Hf3Pd2Zn [P4mm, No. 99] by PBEsol+SOC -> density of states within about 0.2 eV of the Fermi level 0.812 states/eV per atom
NiGe [P4/nmm, No. 129], -1.5% biaxial strain parallel to (110) by PBEsol -> lowest optical phonon at the zone centre (negative if imaginary) 121.1 cm⁻¹
Ca4As2HBr [R-3m] by PET-OMAD-S (machine-learned potential) -> bulk modulus 30 GPa
Ca2Cu3Si [R-3m, No. 166], fixed Ca2Ir3Si cell by HSE06 -> density of states within about 0.2 eV of the Fermi level 0.355 states/eV per atom